[r²SCAN+rVV10] unsupported 8-cation-layer ZrO2 (100) slab cleaved from the centrosymmetric orthorhombic Pbcn phase, indices based on a 5.0 × 5.6 × 5.2 Å unit cell, bare surfaces (remark: not checked against measurements): energy of the crystal that it was cut from relative to the bulk monoclinic (P21/c) phase = 142.5 meV per cation
[LDA on r²SCAN+rVV10 geometries] unsupported 5-cation-layer Hf0.5Zr0.5O2 (101) slab cleaved from the centrosymmetric orthorhombic Pbcn phase, bare slab with cations ordered in alternating Hf and Zr planes, Miller indices for a 4.9 × 5.7 × 5.2 Å cell (remark: not checked against measurements): energy of the crystal that it was cut from relative to the bulk monoclinic (P21/c) phase = 194.4 meV per cation
[LDA on r²SCAN+rVV10 geometries] a free-standing (001) film of 4 cation layers cut from tetragonal (P42/nmc) HfO2, indexed on a 3.6 × 3.6 × 5.2 Å cell, with 2 × (O replaced by 2 F) on each face per 25 Å² cell (remark: not checked against measurements): energy of the crystal that it was cut from relative to the bulk monoclinic (P21/c) phase = 114.6 meV per cation